Computed values

* cobalt titanate in #148: r2SCAN+U bulk modulus 194 GPa
* Ba2CdUS6 in #12: r2SCAN+rVV10 mean Bader charge (Ba) 1.55 e, mean Bader charge (Cd) 1.03 e, mean Bader charge (U) 2.16 e, mean Bader charge (S) -1.05 e
* NdCu6O8Cl in #225: r2SCAN nearest neighbours (Cu–O) 1.92 Å, nearest neighbours (Nd–O) 2.37 Å, nearest neighbours (Cu–Cl) 3.28 Å
* MnIrAl2 in #139: r2SCAN nearest neighbours (Ir–Al) 2.62 Å, nearest neighbours (Mn–Al) 2.62 Å
* MnAgAu4 in #123: r2SCAN states at Fermi level with spin-orbit coupling 0.33 per eV per atom
* Mn3VCl8 in #166: r2SCAN+U+rVV10 volume 22.5 Å³/atom
* Na3Mn(BO3)(PO4) in P21/m: r2SCAN+U energy above hull 11 meV/atom, density 3.00 g/cm³
* Ba2Pt2Sn in #71: r2SCAN nearest neighbours (Pt–Sn) 2.79 Å, nearest neighbours (Ba–Pt) 3.37 Å